| Compound | System | Functional | Remark | Barrier for the reverse step, starting from the adsorbed products [eV] |
|---|---|---|---|---|
| β-Si3N4(0001) with surface densities of 6.0 NH2/nm² and 6.0 NH/nm² | etch step (*N)2(*NH)Si(NH2) + HCl(g) → (*N)2(*NH)SiCl + NH3(g) (HCl replacing NH2), 1.50 nm² cell | ωB97M-V//r2SCAN+rVV10 with a CCSD(T) cluster correction | r2SCAN+rVV10 missed its lab check on barriers; a higher saddle may lie on the way; the saddle covers only a later part of the step; the saddle covers only part of the step | 1.60 |